DFT results

| formula | case | theory | remark | E − E_min (E_min: lowest energy found for this film) [meV per cation] |
|---|---|---|---|---|
| freestanding (101)-oriented HfO₂ thin film 8 cation layers thick, cut from the ferroelectric orthorhombic Pca2_1 phase | polar axis c, with 2 × (F⁻ added on the positive face and O replaced by F on the negative face) per 36 Å² cell | r²SCAN+rVV10 | not checked against measurements; includes the effect of the field from its faces' net charge; it may have no barrier to the lower form; only metastable | 32 |